Relaxed structures from a DFT study of Ge on P's site in InP (F-43m)

They can include metastable forms, forms that only their symmetry keeps from distorting, and reference structures, such as a clean host or a free molecule. Many lattices were held, and may come from another functional. Learned potentials proposed many of the starting structures, and made any amorphous part.

A supercell with the defect (1 Ge, 108 In and 107 P atoms, net moment 1 μB), relaxed in HSE06:
216
Lattice="0 0 17.7201 0 17.7203 0 -17.7203 0 0" pbc="T T T"
In -5.911 0.002 0
In -14.767 2.951 0.002
In -8.864 2.953 0.001
In -2.957 2.958 0
In -17.718 5.905 0
In -11.814 5.904 0.001
In -5.91 5.907 0
In -14.765 8.857 0
In -8.859 8.858 0.001
In -11.812 11.811 0.003
In -8.861 14.768 0.002
In -11.818 17.718 0.003
P -1.466 10.296 1.433
P -4.46 13.295 1.44
P -1.503 16.268 1.448
P -16.25 1.471 1.479
P -10.339 1.473 1.477
P -4.435 1.481 1.472
P -13.291 4.426 1.476
P -7.388 4.431 1.474
P -1.476 4.431 1.475
P -16.242 7.381 1.474
P -10.336 7.384 1.475
P -4.43 7.384 1.473
P -13.29 10.334 1.475
P -7.384 10.336 1.474
P -16.239 13.269 1.461
P -10.335 13.29 1.476
P -13.297 16.238 1.48
P -7.384 16.245 1.476
In -2.936 11.815 2.857
In -17.71 14.804 2.867
In -8.86 -0.001 2.953
In -2.971 0.007 2.964
In -11.816 2.949 2.952
In -5.91 2.958 2.953
In -0.004 2.955 2.956
In -14.765 5.905 2.953
In -8.859 5.909 2.952
In -2.951 5.91 2.954
In -17.713 8.862 2.956
In -11.812 8.86 2.954
In -5.896 8.868 2.951
In -14.769 11.798 2.967
In -8.857 11.815 2.954
In -11.814 14.762 2.958
In -5.9 14.771 2.958
In -14.775 17.713 2.954
P -13.297 1.469 4.433
P -7.398 1.489 4.427
P -1.479 1.476 4.432
P -16.245 4.43 4.43
P -10.336 4.429 4.427
P -4.43 4.432 4.429
P -13.276 7.372 4.428
P -7.38 7.391 4.428
P -1.472 7.386 4.43
P -16.219 10.304 4.444
P -10.334 10.336 4.429
P -4.406 10.356 4.416
P -13.292 13.286 4.432
P -7.382 13.293 4.429
P -16.266 16.227 4.441
P -10.336 16.244 4.43
P -4.46 16.275 4.441
Ge -1.504 13.259 4.488
In -5.928 0.023 5.911
In -0.015 0.001 5.918
In -14.769 2.955 5.909
In -8.865 2.959 5.908
In -2.957 2.955 5.911
In -11.805 5.903 5.909
In -5.904 5.911 5.906
In 0.002 5.908 5.908
In -14.746 8.839 5.912
In -8.854 8.865 5.906
In -2.941 8.873 5.905
In -17.684 11.788 5.934
In -11.813 11.809 5.91
In -5.888 11.828 5.903
In -14.774 14.748 5.918
In -8.857 14.768 5.908
In -2.957 14.826 5.929
In -11.814 17.717 5.907
P -16.244 1.476 7.384
P -10.338 1.476 7.384
P -4.436 1.483 7.391
P -13.286 4.428 7.385
P -7.386 4.435 7.383
P -1.475 4.431 7.385
P -16.239 7.377 7.39
P -10.329 7.386 7.382
P -4.425 7.392 7.379
P -13.284 10.33 7.39
P -7.373 10.343 7.377
P -1.463 10.314 7.412
P -16.22 13.276 7.42
P -10.334 13.291 7.384
P -4.436 13.308 7.4
P -13.294 16.243 7.382
P -7.389 16.249 7.389
P -1.483 16.281 7.428
In -8.865 0.003 8.862
In -2.96 0.027 8.888
In -11.814 2.952 8.862
In -5.91 2.96 8.862
In 0 2.955 8.861
In -14.762 5.902 8.863
In -8.858 5.909 8.86
In -2.953 5.91 8.858
In -17.714 8.842 8.88
In -11.807 8.857 8.861
In -5.903 8.864 8.857
In -14.746 11.807 8.883
In -8.855 11.814 8.855
In -2.949 11.818 8.853
In -11.815 14.765 8.858
In -5.916 14.773 8.872
In 0.001 14.766 8.859
In -14.768 17.718 8.86
P -13.29 1.474 10.335
P -7.388 1.48 10.335
P -16.241 4.427 10.336
P -10.335 4.431 10.334
P -4.432 4.436 10.334
P -13.285 7.382 10.335
P -7.382 7.388 10.332
P -1.476 7.372 10.347
P -16.238 10.329 10.345
P -10.328 10.336 10.332
P -4.427 10.338 10.333
P -13.276 13.292 10.348
P -7.392 13.291 10.342
P -1.475 13.291 10.337
P -16.244 16.245 10.339
P -10.34 16.246 10.335
P -4.437 16.252 10.344
P -1.472 1.493 10.352
In -11.816 0.001 11.815
In -5.913 0.006 11.817
In 0.001 0.002 11.814
In -14.765 2.95 11.814
In -8.862 2.955 11.815
In -2.958 2.964 11.818
In -17.717 5.899 11.818
In -11.811 5.905 11.814
In -5.909 5.91 11.811
In -14.76 8.854 11.817
In -8.858 8.859 11.811
In -2.954 8.86 11.811
In -11.803 11.81 11.814
In -5.907 11.813 11.811
In 0.001 11.812 11.811
In -14.765 14.767 11.813
In -8.866 14.77 11.815
In -2.955 14.769 11.81
P -16.244 1.474 13.293
P -10.338 1.476 13.291
P -4.436 1.482 13.289
P -13.289 4.428 13.291
P -7.387 4.432 13.289
P -1.474 4.429 13.292
P -16.24 7.378 13.289
P -10.333 7.385 13.289
P -4.432 7.385 13.287
P -13.281 10.331 13.288
P -7.386 10.335 13.287
P -1.474 10.334 13.288
P -16.244 13.289 13.288
P -10.336 13.291 13.292
P -4.432 13.292 13.288
P -13.29 16.245 13.293
P -7.393 16.25 13.29
P -1.476 16.247 13.289
In -14.766 0 14.766
In -8.866 0.002 14.77
In -2.958 0.004 14.758
In -17.718 2.956 14.764
In -11.815 2.952 14.769
In -5.912 2.956 14.769
In -14.764 5.903 14.77
In -8.861 5.906 14.766
In -2.957 5.902 14.759
In -17.717 8.855 14.759
In -11.811 8.857 14.768
In -5.909 8.858 14.761
In -14.763 11.81 14.758
In -8.865 11.812 14.762
In -2.955 11.811 14.761
In -11.812 14.769 14.767
In -5.913 14.77 14.759
In -0.002 14.765 14.761
P -13.292 1.473 16.248
P -7.389 1.477 16.245
P -1.483 1.484 16.236
P -16.243 4.426 16.247
P -10.337 4.429 16.245
P -4.434 4.432 16.244
P -13.288 7.382 16.246
P -7.385 7.385 16.243
P -1.469 7.369 16.228
P -16.236 10.328 16.232
P -10.334 10.334 16.245
P -4.433 10.332 16.237
P -13.286 13.284 16.241
P -7.398 13.296 16.231
P -1.476 13.289 16.239
P -16.248 16.242 16.244
P -10.34 16.245 16.249
P -4.439 16.253 16.232
In -0.002 0.016 17.701
In -2.956 8.836 17.691
In -5.926 11.812 17.696
In -0.001 11.799 17.699
In -14.761 14.765 17.709
In -2.969 14.765 17.699
